{"formula": "CsCuK4O2S", "sg": "P4/mmm", "xc": "r2SCAN", "heat of formation [eV atom⁻¹]": -1.20}
{"formula": "HgMg5S4Te2", "sg": "R3", "xc": "HSE06", "softest optical mode frequency at q = 0 (negative if unstable) [cm⁻¹]": 42.51}
{"formula": "Ba2ClN", "sg": "R-3m", "xc": "PBEsol", "C33 [GPa]": 83.23, "C44 [GPa]": 23.66, "ν_VRH": 0.308, "vL (polycrystal) [km s⁻¹]": 3.811, "vt (polycrystal) [km s⁻¹]": 2.007, "θD^el [K]": 223.4}
{"formula": "C3Nb3Ti", "sg": "R3m", "xc": "MACE-MPA-0 (machine-learned potential)", "heat of formation [eV atom⁻¹]": -0.59}
{"formula": "chalcopyrite As2GeMg", "xc": "MACE-MPA-0 (machine-learned potential)", "cell volume per atom [Å3/atom]": 25.6}
{"formula": "γ-GeSe4Sr2", "case": "-2.25% equibiaxial strain in (001), other strain components zero", "xc": "r2SCAN", "static εr": 10.8}
{"formula": "Cu2CdGeSeTe3", "sg": "Cm", "case": "+0.75% biaxial strain in the (001) plane", "xc": "SG4", "DOS within ~0.2 eV of EF [states/eV per atom]": 0.047, "strain energy [meV/atom]": 0.495, "avg. in-plane stress (+ = tension) [GPa]": 0.431}
{"formula": "La2NiZn", "sg": "Amm2", "xc": "PBEsol", "DOS within ~0.2 eV of EF [states/eV per atom]": 1.063, "Fermi-surface average of vF [10⁵ m/s]": 2.328}